First-principles data

Within DFT-PBEsol, hexagonal Zn3Pt2Ba (P6/mmm) is found to have an incompressibility of 98 GPa.
Within DFT-PBEsol, CaTlO6I (P312) is found to have a wavenumber of the lowest-lying optical phonon at the Brillouin zone centre (negative if imaginary) of 51.28 1/cm, an average ε_∞ of 4.037 and a long-wavelength index of refraction (isotropic average) of 2.009.
Within DFT-r2SCAN, orthorhombic SrB2S4 (Cccm) is found to have a wavenumber of the lowest-lying optical phonon at the Brillouin zone centre (negative if imaginary) of 53.80 1/cm, a lattice thermal conductivity at 300 K, averaged over x, y and z of 8.531 W/(m·K) and a mean κ_lat of the monoisotopic crystal at T = 300 K of 8.810 W/(m·K).
Within HISS+SOC, PdAu2Sn4 (R-3m) is found to have a theoretical band gap of 0.0 eV.
orthorhombic MoTi3CN3 (Pmm2) was studied in DFT-PBEsol, where its mean atomic volume equals 10 A^3/atom.
Within DFT-PBEsol, tetragonal Al5TaTi2 (I4/mmm) is found to have an incompressibility of 128 GPa.
Within GFN1-xTB (tight binding), orthorhombic ordered Sn0.25Si0.75 (Imm2) (uniaxial strain ε = -1.6% along [001]) is found to have a strain energy per atom of 1.854 meV per atom and a stress along the uniaxial loading direction (positive for tension) of -1.528 GPa.
rhombohedral TiF (R-3m) was studied in HISS, where its average DOS within approximately ±0.2 eV of the Fermi level equals 0.234 states/eV per atom and its mean magnitude of the group velocity on the Fermi surface equals 1.424 10⁵ m/s.
Within DFT-PBEsol, rhombohedral RhKSe2 (R3m) (remark: doubtful) is found to have an average ε_∞ of 12.32 and a long-wavelength index of refraction (isotropic average) of 3.511.
orthorhombic Al3W3Nb2TaTi3 (Imm2) was studied in DFT-HSE06, where its mean atomic volume equals 16 A^3/atom.
orthorhombic B4PAsSb2 (Pmm2) (under 12 GPa) was studied in DFT-r2SCAN, where its mean atomic volume equals 14 A^3/atom.
cubic BAs (F-43m) (+1.6% uniaxial strain along [110]) was studied in DFT (LDA), where its strain energy per atom equals 3.204 meV per atom and its stress along the uniaxial loading direction (positive for tension) equals 4.871 GPa.
Within DFT-r2SCAN, Mo3WO8 (Pm-3m) (remark: doubtful: the cells may be in different spin or electronic states, so their differences needn't come from the stated change) is found to have a net magnetic moment μ of 0.3 Bohr magnetons per atom.
monoclinic InSe was studied in rev-vdW-DF2, where its mean atomic volume equals 27 A^3/atom.
Cs2Rb2Mg3CdP4 (Fmm2) was studied in DFT-PBEsol, where its formation energy from the elements equals -0.6 eV/atom.
V3TiRh2 (P4mm) was studied in DFT (LDA), where its formation energy from the elements equals -0.3 eV/atom.
trigonal Cd2ZnSe3 (P3m1) (ε = -3% along [0001], all other strain components zero) was studied in DFT-PBEsol, where its wavenumber of the lowest-lying optical phonon at the Brillouin zone centre (negative if imaginary) equals 21.14 1/cm.
orthorhombic SnCs2BrCl3I2 (Fmm2) was studied in DFT-r2SCAN (remark: doubtful), where its hole effective mass (harmonic mean over directions) equals 1.029 mₑ.
CdHg2MgTe4 (I-4) was studied in DFT-HSE06, where its wavenumber of the lowest-lying optical phonon at the Brillouin zone centre (negative if imaginary) equals 28.01 1/cm.
tetragonal PoGa2S4 (I4/m) ((001) in-plane biaxial strain of +3.6%) was studied in DFT-r2SCAN, where its wavenumber of the lowest-lying optical phonon at the Brillouin zone centre (negative if imaginary) equals 87.75 1/cm, its average ε_∞ equals 6.208, its long-wavelength index of refraction (isotropic average) equals 2.492 and its birefringence Δn (n_e − n_o) equals -0.394.
Within DFT-PBEsol, tetragonal Sr2SbBr (P4/mmm) (remark: without LO-TO splitting) is found to have a top zone-centre optical mode of 148 1/cm.
Within DFT-PBEsol, tetragonal Ag2CdZr (I-4m2) is found to have a Hill-averaged Poisson ratio of 0.371.
triclinic ordered Hf0.75Ti0.25Se2 (P1) was studied in SevenNet-0+D3(BJ) (machine-learned potential), where its G_VRH equals 26.02 GPa, its VRH Young's modulus equals 68.34 GPa, its Γ-point frequency of the computational cell's topmost phonon branch equals 224.6 1/cm, its mixing enthalpy with respect to P21/c HfSe2 and P21/c TiSe2 equals 5.510 meV per atom, its Hill-averaged Poisson ratio equals 0.313 and its longitudinal wave velocity of the polycrystalline aggregate equals 3.505 km s⁻¹.
tetragonal TiGeO4 (I-4m2) ((001) in-plane biaxial strain of -2%) was studied in rigid-ion Morse (force field), where its mean atomic volume equals 11 A^3/atom.
hexagonal MoN2 (P63/mmc) (uniaxial strain ε = +2.4% along [11-20]) was studied in DFT-HSE06, where its theoretical band gap equals 1.4 eV.
Within GFN1-xTB (tight binding), Al5As4Sb (R3m) is found to have a mean atomic volume of 22 A^3/atom.
Within PET-OMAD-S (machine-learned potential), monoclinic VNbTaN3 (Cm) is found to have a formation energy from the elements of -1.3 eV/atom.
TiCo4Al3 (I4/mmm) was studied in DFT (LDA) (remark: doubtful: it includes the strain energy of another functional's geometry), where its formation energy from the elements equals -0.6 eV/atom.
Within DFT-HSE06, trigonal NbTi4S5Se5 (P3m1) (remark: doubtful: it includes the strain energy of another functional's geometry) is found to have a formation energy from the elements of -1.3 eV/atom.
orthorhombic PdRb2F2Br2 (Pmm2) was studied in r²SCAN+D3(BJ), where its average ε_∞ equals 2.797 and its long-wavelength index of refraction (isotropic average) equals 1.672.
tetragonal PbAuNi2 (P4/mmm) was studied in DFT (LDA), where its wavenumber of the lowest-lying optical phonon at the Brillouin zone centre (negative if imaginary) equals 41.05 1/cm.
tetragonal LiAu3Hf2 (P4mm) was studied in DFT (LDA), where its average DOS within approximately ±0.2 eV of the Fermi level equals 0.521 states/eV per atom.